reaction of Rh(NH2)F5 with NH3 to form Rh(NH2)2F4 and HF in the gas phase by ωB97X-D3(BJ) (remark: spin-contaminated) → length of the reacting Rh–F bond in the first reactant 1.83 Å, Mayer's bond order for the reacting rhodium-fluorine bond in the first-listed reactant 0.88, Hirshfeld partial charge on the Rh atom of the first reactant 0.88 e